Simulation summary

Compound; Symmetry; Case; Theory; Remark; Result
Sr₂Au₃Ge; R3̄m; -; vdW-DF-cx; -; electronic density of states near the Fermi level (within about 0.2 eV) 0.402 states/eV per atom
Cs2Rb2Li2BiSb; Pm; -; DFT-HSE06; -; computed bandgap energy 1.2 eV
GaAlSb₂; R3m; -; DFT-PBEsol; -; mean atomic volume 29 Å³/atom
Ta₃NbAu₆; Amm2; -; DFT-PBEsol; -; "electronic density of states near the Fermi level (within about 0.4 eV) 0.670 states/eV per atom; Hill-averaged shear modulus GH 63.72 GPa; modulus of elasticity (Hill average) 172.8 GPa; ω_max(Γ) of the simulation cell 196.4 cm⁻¹; formation energy referenced to the I4/mmm phases of Nb₂Au₃ and Ta₂Au₃ -0.942 meV atom⁻¹; Poisson's ratio from the Hill-averaged bulk and shear moduli 0.356"
In₃AlSb₃As; Cm; uniaxially strained by -1.5% along [100]; DFT-r2SCAN; -; mean atomic volume 32 Å³/atom
RbBeCl₃; Cmc2₁; [001] axis strained by +2.4%, remaining dimensions unchanged; DFT-HSE06; -; computed Eg^dir 6.737 eV
Mg₂LuAg; F4̄3m; in the Mg₂LaAg lattice; DFT-r2SCAN; -; electron-phonon resistivity at 300 K 25 μΩ-cm
LiSr₂AuO₄; P4/mmm; -; optB86b-vdW; -; computed bandgap energy 1.3 eV
PtGe₃S₄Se₂Te₂; P1; -; r²SCAN+D3(BJ); without LO-TO splitting; highest optical phonon frequency at Γ 331 cm⁻¹
Fr₂KYI₆; Fm3̄m; in the Fr₂KYBr₆ lattice; DFT-PBEsol; -; "frequency of the lowest Γ-point optical mode (negative values denote imaginary frequencies) -33.49 cm⁻¹; average ε∞ 4.157; zero-frequency electronic refractive index (directional average) 2.039; linear birefringence (e-ray index minus o-ray index) 0.000"
KCd₂BO₃BrCl; R3; -; DFT-r2SCAN; -; average electron effective mass 0.50 mₑ
MgHgSn₂P₄; I4̄; uniaxially strained by -0.8% along [001]; DFT-r2SCAN; -; mean atomic volume 25 Å³/atom